Simulation summary

TPSS gives rutile-type CaBr2 (remark: doubtful: it includes the strain energy of another functional's geometry) an energy relative to the Pnnm structure of -3.08 meV/atom.